DFT results

* Bi2Ni2Al2O9 in Pbam: PBE+U largest single-site spin moment (m_max) 1.260 μ_B